The neutral O_i defect in ScCu6Si2 (space group P4/mmm) (36-atom supercell, referenced to the pure elements) was studied in GGA-PBEsol, where its formation energy E_f equals -1.56 eV. Within LDA, the neutral Vac_V defect in CaCo3V4O12 (space group Im-3) (40-atom supercell, referenced to the pure elements) (remark: doubtful: it includes the strain energy of another functional's geometry) is found to have a formation energy E_f of 6.05 eV. The neutral V_Te defect in YAsTe (space group P4/nmm) (48-atom supercell, referenced to the pure elements) was studied in r2SCAN+SOC (remark: doubtful: it includes the strain energy of another functional's geometry), where its formation energy E_f equals 1.17 eV. Within HSE, the neutral V_Y defect in YSc2ZrSb2 (space group I4mm) (30-atom supercell, referenced to the pure elements) (remark: doubtful: it includes the strain energy of another functional's geometry) is found to have a formation energy E_f of 3.27 eV. The neutral V_Te defect (next to 3 Bi) in Ge2Bi2STe4 (space group R3m) (36-atom supercell, referenced to the pure elements) was studied in r²SCAN (remark: doubtful: it includes the strain energy of another functional's geometry), where its formation energy E_f equals 1.35 eV. Within HSE, the neutral Fe_Co defect in FeCoGa (space group I4mm) (27-atom supercell, referenced to the pure elements) (remark: doubtful: it includes the strain energy of another functional's geometry) is found to have a formation energy E_f of 0.44 eV. Within SevenNet-0 (machine-learned potential), the neutral V_C defect in Ge5Si2C (space group Cm) (32-atom supercell, referenced to the pure elements) is found to have a formation energy E_f of -1.55 eV. Within r²SCAN, the neutral H_i defect in Engel's salt (KMgH9C2O10) (46-atom supercell, referenced to the pure elements) (remark: doubtful: it includes the strain energy of another functional's geometry) is found to have a formation energy E_f of 2.55 eV. A neutral Nb vacancy in TiNbAlC (space group P-3m1) (32-atom cell, from the pure elements) was studied in r²SCAN, where its formation energy E_f equals 4.29 eV. The neutral N_i defect in CaY8 (space group I4/mmm) (27-atom cell, Y-rich growth conditions) was studied in GGA-PBEsol, where its formation energy E_f equals -3.23 eV. The neutral V_O defect in ScNiNO (space group Pmmm) (32-atom supercell, referenced to the pure elements) was studied in GGA-PBEsol, where its formation energy E_f equals 2.58 eV. A neutral Ga-on-B antisite in InGaB2N4 (space group I-42m) (72-atom cell, from the pure elements) was studied in MS2 (remark: doubtful: it includes the strain energy of another functional's geometry), where its formation energy E_f equals -0.38 eV. The neutral Te_Se defect in TeSe2 (space group C2) (24-atom cell, Te-rich growth conditions) was studied in r2SCAN+D3(BJ), where its formation energy E_f equals 0.04 eV. A neutral Cd-on-Zn antisite (site 1 of 3) in Cd5Zn3Se8 (space group Cm) (32-atom cell, from the pure elements) was studied in r²SCAN, where its formation energy E_f equals 0.03 eV. Within HSE, the neutral V_La defect (next to 10 Pt and 8 Zn) in La2Pt5Zn5 (space group Pmmm) (24-atom supercell, referenced to the pure elements) (remark: doubtful: it includes the strain energy of another functional's geometry) is found to have a formation energy E_f of 4.89 eV. The neutral V_Ti defect in TiMoCo6 (space group P4/mmm) (32-atom supercell, referenced to the pure elements) was studied in r²SCAN (remark: doubtful), where its formation energy E_f equals 2.30 eV. Within HSE, the neutral W_Ru defect in WRuGe2 (space group Fm-3m) (32-atom supercell, referenced to the pure elements) (remark: doubtful: it includes the strain energy of another functional's geometry) is found to have a formation energy E_f of -0.12 eV. Within LDA, a neutral Sn interstitial in SnGe3 (space group R3m) (32-atom cell, Ge-rich) (remark: doubtful: it includes the strain energy of another functional's geometry) is found to have a formation energy E_f of 2.00 eV. A neutral S vacancy (site 6 of 7) in MgCd2Zn4S7 (space group Cm) (28-atom cell, from the pure elements) was studied in GGA-PBEsol, where its formation energy E_f equals 2.87 eV. Within optB88-vdW, the neutral Ga_Pt defect (next to 3 Ca, 2 Ga and 4 Sn) in Ca2Pt2GaSn3 (space group Cm) (32-atom supercell, referenced to the pure elements) (remark: doubtful: it includes the strain energy of another functional's geometry) is found to have a formation energy E_f of 1.59 eV. The neutral Cu_Au defect in Cs4AuCuAs2 (space group C2/m) (32-atom supercell, referenced to the pure elements) was studied in OFR2 (remark: doubtful: it includes the strain energy of another functional's geometry), where its formation energy E_f equals 0.76 eV. Within LDA, the neutral Al_In defect in Mg9In2Al (space group P4/mmm) (48-atom supercell, referenced to the pure elements) (remark: doubtful: it includes the strain energy of another functional's geometry) is found to have a formation energy E_f of 0.52 eV. Within HSE, the neutral V_Sb defect (next to 1 Al and 3 In) in InAlSb2 (space group R3m) (32-atom supercell, referenced to the pure elements) (remark: doubtful: it includes the strain energy of another functional's geometry) is found to have a formation energy E_f of 2.76 eV. Within GGA-PBEsol, the neutral V_Au defect (site 1 of 3) in PtAu3 (space group Pmm2) (32-atom cell, Pt-rich growth conditions) is found to have a formation energy E_f of 0.59 eV. The neutral Ga_Ge defect (site 2 of 3) in La2Cu3GaGe4 (space group P-4m2) (30-atom supercell, referenced to the pure elements) was studied in GGA-PBEsol, where its formation energy E_f equals -0.04 eV. Within HSE, the neutral Cu_i defect in MoSi2O6 (space group C2/c) (36-atom supercell, referenced to the pure elements) (remark: doubtful: it includes the strain energy of another functional's geometry) is found to have a formation energy E_f of 0.76 eV. Within r²SCAN, the neutral V_Y defect (14-fold site) in Mg3Y4Ir (space group P4/mmm) (32-atom supercell, referenced to the pure elements) is found to have a formation energy E_f of 1.76 eV. Within HSE, the neutral C_i defect in Ta3Ge2 (space group P4/mbm) (30-atom cell, Ge-rich growth conditions) (remark: doubtful: it includes the strain energy of another functional's geometry) is found to have a formation energy E_f of 0.94 eV. Within GGA-PBEsol, the neutral In_Mg defect in Mg2HfIn (space group P4/mmm) (32-atom supercell, referenced to the pure elements) is found to have a formation energy E_f of -0.47 eV. Within HSE, a neutral Li-on-Mo antisite in layered LiMoO2 (space group R-3m) (28-atom cell, from the pure elements) (remark: doubtful: it includes the strain energy of another functional's geometry) is found to have a formation energy E_f of -3.60 eV. Within r2SCAN+SOC, the neutral V_Au defect (next to 3 Au, 4 Ca, 3 In and 1 Pd) in Ca2PdAu3In2 (space group P3m1) (32-atom supercell, referenced to the pure elements) (remark: doubtful: it includes the strain energy of another functional's geometry) is found to have a formation energy E_f of 1.06 eV. Within GGA-PBEsol, the neutral Ag_Au defect (next to 6 Ag, 4 Au and 2 Ga) in Au5Ag6Ga (space group C2/m) (36-atom supercell, referenced to the pure elements) is found to have a formation energy E_f of 0.03 eV.